{"compound": "KCoIO6", "space_group": "C2221", "method": "r²SCAN+U", "density [g/cm³]": 4.10, "energy above competing phases [meV/atom]": 18}
{"compound": "V6ReHg", "space_group": "Pm-3", "method": "r²SCAN", "shear modulus [GPa]": 92, "Young's modulus [GPa]": 241}
{"compound": "CeThO4", "space_group": "P4/nmm", "method": "r²SCAN", "computed least direct gap [eV]": 2.14}
{"compound": "KAu", "space_group": "Fm-3m", "method": "an optimally tuned hybrid (PBE-based)", "tuned share of exact exchange at short range [%]": 48.1, "spread of the Wannier function that it's tuned on [Å²]": 3.71}
{"compound": "BeB2C2", "space_group": "Pmmn", "method": "r²SCAN+rVV10", "density [g/cm³]": 2.34, "energy above competing phases [meV/atom]": 4, "cohesive energy [eV/atom]": 6.53}
{"compound": "vlasovite (Na2ZrSi4O11)", "space_group": "C2/c", "method": "r²SCAN", "computed band gap [eV]": 5.29}
{"compound": "MgMn4Se5", "space_group": "I-4", "method": "r²SCAN+rVV10", "volume [Å³ per atom]": 24.9}
{"compound": "SrThV2O8", "space_group": "I-4m2", "method": "r²SCAN", "net moment [μB per atom]": 0.00}
{"compound": "Ga3VO7", "space_group": "R3m", "method": "HSE06", "computed band gap [eV]": 5.00}
{"compound": "cooperite (PtS)", "method": "r²SCAN", "bulk modulus [GPa]": 144}
{"compound": "SrBiO2Br", "space_group": "I4mm", "method": "HSE06", "computed least direct gap [eV]": 3.51}
{"compound": "spinel CoFe2O4", "space_group": "Fd-3m", "system": "element: Fe", "method": "PBEsol+U+V (U and V by linear response)", "band gap by PBEsol+U+V [eV]": 1.61}